Simulation summary

| Formula | Space group | System | Functional | Density of electronic states g(E) within roughly 0.4 eV on either side of the Fermi level [states/eV per atom] |
|---|---|---|---|---|
| CdSnTe3 | R3m | Sb substituting for Sn, 1 in 7 | DFT-PBE | 0.593 |